DFT results

Compound & Symmetry & Case & Method & Remark & Surface formation energy [J m⁻²] \\
\hline
TlK$_2$AsTe$_3$ (111) surface & P2$_1$3 & - & r2SCAN+rVV10 & - & 0.33 \\
ZnAl2S4 & Fd-3m & (111) surface & DFT (r2SCAN) & - & 0.72 \\
BSBr (001) surface & P2$_1$2$_1$2$_1$ & - & r2SCAN+rVV10 & - & 0.12 \\
AlGe$_8$Sb (0001) surface & R3m & - & r2SCAN+rVV10 & - & 1.10 \\
Sn$_2$Cd$_2$SbP$_3$ (001) surface & C2 & - & r2SCAN+rVV10 & - & 0.68 \\
vanadium technetium silicide (VTc$_2$Si) & P4/mmm & (102)-oriented surface & DFT-PBEsol & - & 2.72 \\
yttrium germanide (YGe$_3$) & Cmcm & (021)-oriented surface & DFT (LDA) & - & 1.09 \\
sodium cadmium tin oxide (Na$_2$Cd$_3$SnO$_6$) & P3$_1$12 & (11$\bar{2}$3)-oriented surface & DFT (r2SCAN) & may be polar & 0.87 \\